Simulation summary

Pd2Te3, (10-10) slab, thickness of about 11 Å, with substitution of the outermost Te by S by DFT-r2SCAN → mean density of states in a window of roughly ±0.2 eV centred on EF 0.382 states/eV per atom
AgCu7, (100) slab, thickness ≈ 7 Å by mBEEF → mean density of states in a window of roughly ±0.2 eV centred on EF 0.314 states/eV per atom
Mg6Ga5Al in Immm, (001)-oriented surface, 19.2 Å thin film by DFT-PBEsol (remark: doubtful) → mean density of states in a window of roughly ±0.2 eV centred on EF 0.401 states/eV per atom
YSc2Pd3 in P4/mmm, (101) surface, 9.4 Å film by DFT-PBEsol → mean density of states in a window of roughly ±0.2 eV centred on EF 0.691 states/eV per atom
Ta3AsP2 in P-6m2, (11-20) surface, 8.3 Å film by HISS → mean density of states in a window of roughly ±0.2 eV centred on EF 0.228 states/eV per atom
NaNiO2 in Pmmn by DFT-HSE06 → mean density of states in a window of roughly ±0.2 eV centred on EF 0.158 states/eV per atom
Hf6In2N in P-3m1 by r2SCAN+SOC → mean density of states in a window of roughly ±0.2 eV centred on EF 0.821 states/eV per atom
TiAuAl, (11-20) slab, thickness of about 11 Å, with substitution of the outermost Al by Ga by DFT-r2SCAN → mean density of states in a window of roughly ±0.2 eV centred on EF 0.569 states/eV per atom, spin polarization near EF -11.11 %, largest single-site spin moment (m_max) 0.765 Bohr magnetons
L12 TiIr3, (111)-oriented surface, 4.4 Å thin film by optB88-vdW (remark: doubtful) → mean density of states in a window of roughly ±0.2 eV centred on EF 0.789 states/eV per atom
CoAg2Cu in R3m by DFT-r2SCAN → mean density of states in a window of roughly ±0.2 eV centred on EF 0.459 states/eV per atom, average Fermi velocity 6.036 10⁵ m/s, spin polarization near EF -41.24 %, largest single-site spin moment (m_max) 2.065 Bohr magnetons
MoCoGe, (001) slab, about 14 Å thick, orientation given in the ordered crystal's axes, with hafnium in place of the outermost molybdenum by DFT-r2SCAN (remark: doubtful: the cells may be in different spin or electronic states, so their differences needn't come from the stated change) → mean density of states in a window of roughly ±0.2 eV centred on EF 0.649 states/eV per atom
CaZnGa3, (100) slab, thickness of about 8 Å, with substitution of the outermost Ca by Eu by DFT-PBEsol (remark: doubtful) → mean density of states in a window of roughly ±0.2 eV centred on EF 0.804 states/eV per atom